Simulation summary

Ta(CH2)_ads → Ta_ads + CH2_ads step on the Si-terminated TaSi2(10-12) surface by harmonic transition-state theory on RPBE//rev-vdW-DF2 (remark: the barrier may be too low, as DFT didn't follow the whole path) => log10 of the forward rate constant in s⁻¹ (200 °C) -1.2, log10 of the forward rate constant in s⁻¹ (300 °C) 1.3, log10 of the forward rate constant in s⁻¹ (400 °C) 3.0
reaction Mo(CH3NCH2)* → Mo* + CH3NCH2* on Si-terminated tetragonal MoSi2(112) by harmonic transition-state theory on rev-vdW-DF2 (remark: this method missed its lab check on barriers; no saddle was found on the path) => log10 of the forward rate constant in s⁻¹ (200 °C) -1.1, log10 of the forward rate constant in s⁻¹ (300 °C) 1.7, log10 of the forward rate constant in s⁻¹ (400 °C) 3.7, log10 of the backward rate constant in s⁻¹ (300 °C, per site at unit coverages) 9.0
loss of one H atom from adsorbed HCOO to the Mo(110) surface, leaving CO2* and H* by harmonic transition-state theory on RPBE//rev-vdW-DF2 => log10 of the forward rate constant in s⁻¹ (200 °C) 8.7, log10 of the forward rate constant in s⁻¹ (300 °C) 9.5, log10 of the forward rate constant in s⁻¹ (400 °C) 10.1, log10 of the backward rate constant in s⁻¹ (300 °C, per site at unit coverages) 7.3
reaction Ru(acac)* + O* → Ru* + CH3C(O)2CHC(CH3)O* on Ru(10-11), acac: acetylacetonate by harmonic transition-state theory on optB88-vdW//rev-vdW-DF2 (remark: the same calculation in rev-vdW-DF2 missed its lab check on barriers; close to its periodic image, so may depend on the cell's size; the saddle is only one stage's, and another may be higher; the barrier may be too low, as DFT didn't follow the whole path; DFT didn't follow the whole path; the saddle is mainly another motion than the bond's breaking) => log10 of the forward rate constant in s⁻¹ (200 °C, per site at unit coverages) -8.5, log10 of the forward rate constant in s⁻¹ (300 °C, per site at unit coverages) -4.8, log10 of the forward rate constant in s⁻¹ (400 °C, per site at unit coverages) -2.3
the reaction SiH2F* → SiHF* + H* on Ir(211) by harmonic transition-state theory on rev-vdW-DF2 (remark: this method missed its lab check on barriers; a pose with a barely broken bond is lower; the saddle is mainly another motion than the bond's breaking) => log10 of the forward rate constant in s⁻¹ (200 °C) 11.9, log10 of the forward rate constant in s⁻¹ (300 °C) 12.1, log10 of the forward rate constant in s⁻¹ (400 °C) 12.3
the reaction Rh(CH2CHCH2)2* → Rh(CH2CHCH2)* + CH2CHCH2* on Rh(211) by harmonic transition-state theory on rev-vdW-DF2 (remark: this method missed its lab check on barriers) => log10 of the forward rate constant in s⁻¹ (200 °C) 12.9, log10 of the forward rate constant in s⁻¹ (300 °C) 12.9, log10 of the forward rate constant in s⁻¹ (400 °C) 13.0, log10 of the backward rate constant in s⁻¹ (300 °C, per site at unit coverages) 7.3
surface reaction cyclo[C(CH2CH3)(SiCl2)CHCHCHCH](ads) → EtCp(ads) + SiCl2(ads) on Ru/Si-terminated RuSi(110) (CsCl structure) by harmonic transition-state theory on rev-vdW-DF2 (remark: this method missed its lab check on barriers) => log10 of the forward rate constant in s⁻¹ (200 °C) 2.5, log10 of the forward rate constant in s⁻¹ (300 °C) 4.5, log10 of the forward rate constant in s⁻¹ (400 °C) 6.0, log10 of the backward rate constant in s⁻¹ (300 °C, per site at unit coverages) 3.4
SiBr3I* dissociation into SiBr2I* and Br* on the Si-terminated C49-TiSi2(021) surface (a < c < b) by harmonic transition-state theory on rev-vdW-DF2 (remark: this method missed its lab check on barriers) => log10 of the forward rate constant in s⁻¹ (200 °C) 10.1, log10 of the forward rate constant in s⁻¹ (300 °C) 10.5, log10 of the forward rate constant in s⁻¹ (400 °C) 10.8, log10 of the reaction probability per collision from the gas (300 °C) -1.2
H atom transfer from adsorbed CH3C(CH)N to the Si-terminated CoSi2(111) surface, leaving CH2C(CH)N* by harmonic transition-state theory on optB88-vdW//rev-vdW-DF2 (remark: the same calculation in rev-vdW-DF2 missed its lab check on barriers) => log10 of the forward rate constant in s⁻¹ (200 °C) 0.9, log10 of the forward rate constant in s⁻¹ (300 °C) 2.9, log10 of the forward rate constant in s⁻¹ (400 °C) 4.3, log10 of the backward rate constant in s⁻¹ (300 °C, per site at unit coverages) 6.9
decomposition of surface-bound AlH(CH3)2I to surface-bound AlH(CH3)I and CH3 on aluminum-terminated Al3Ta(110) by harmonic transition-state theory on RPBE//rev-vdW-DF2 => log10 of the forward rate constant in s⁻¹ (200 °C) 0.7, log10 of the forward rate constant in s⁻¹ (300 °C) 2.6, log10 of the forward rate constant in s⁻¹ (400 °C) 4.0, log10 of the backward rate constant in s⁻¹ (300 °C, per site at unit coverages) 0.0
the reaction CCHCHCHCCC* → CCHCHCHC* + C2* on Al/Ni-terminated NiAl(110) by harmonic transition-state theory on r²SCAN+rVV10//rev-vdW-DF2 (remark: the same calculation in rev-vdW-DF2 missed its lab check on barriers) => log10 of the forward rate constant in s⁻¹ (200 °C) 3.4, log10 of the forward rate constant in s⁻¹ (300 °C) 5.1, log10 of the forward rate constant in s⁻¹ (400 °C) 6.3, log10 of the backward rate constant in s⁻¹ (300 °C, per site at unit coverages) 2.4
reaction Al(CH3)2(Cp)* → Al(CH3)(Cp)* + CH3* on Al-terminated γ-TiAl(110) by harmonic transition-state theory on RPBE//rev-vdW-DF2 (remark: the saddle has no imaginary mode on a rigid slab; the reactant is unbound in this method, so this means little) => log10 of the forward rate constant in s⁻¹ (200 °C) 12.5, log10 of the forward rate constant in s⁻¹ (300 °C) 12.5, log10 of the forward rate constant in s⁻¹ (400 °C) 12.5